First-principles data

r²SCAN gives Ti₄CoAlN₂ in P6̄m2, No. 187 an a-axis lattice constant of 2.951 Å, a lattice parameter c of 13.06 Å, a ρ_calc of 5.148 g cm⁻³, a mean nearest-neighbour distance of 2.230 Å, a min. N–1NN distance of 2.074 Å and a first-shell N bond distance (max.) of 2.096 Å. GGA-PBE predicts that Ni₄GeSi₃ in R3, No. 146 ((0001)-plane biaxial strain: -3%) has an a-axis lattice constant of 6.241 Å, a lattice parameter c of 8.321 Å, a ρ_calc of 6.952 g cm⁻³, a mean nearest-neighbour distance of 2.353 Å, a min. Ge–1NN distance of 2.447 Å and a first-shell Ge bond distance (max.) of 2.552 Å. GGA-PBEsol gives Mg₂SnSiN₄ in I4̄, No. 82 ((001)-plane biaxial strain: +1%) an a-axis lattice constant of 4.758 Å, a lattice parameter c of 8.671 Å, a ρ_calc of 4.254 g cm⁻³, a mean nearest-neighbour distance of 1.889 Å, a min. Mg–1NN distance of 2.080 Å and a first-shell Mg bond distance (max.) of 2.127 Å. GGA-PBEsol gives SrFePt in Imma an a-axis lattice constant of 5.143 Å, a b-axis lattice constant of 5.675 Å, a lattice parameter c of 7.635 Å, a ρ_calc of 10.09 g cm⁻³ and a mean nearest-neighbour distance of 2.788 Å.